| compound | system | functional | remark | thermodynamic charge-state transition energy (0/-1) from the valence band top of Si0.75Ge0.25 [eV] | thermodynamic charge-state transition energy (-1/-2) from the valence band top of Si0.75Ge0.25 [eV] |
|---|---|---|---|---|---|
| near-interface Si vacancy in SiO2/Si0.75Ge0.25(001) with the Si0.75Ge0.25 strained to match Si | 7.8 Å into the Si0.75Ge0.25 from interface 1, at a site bonded to 1 Ge + 3 Si | TASK | one site in one model; the same calculation in HSE06 missed its lab check | 0.22 | 0.52 |